DFT results

compound  symmetry  method  remark  DOS near E_F (about ±0.4 eV) [states/eV per atom]
Ag16Al15Sn  R3m  GAM  doubtful  0.274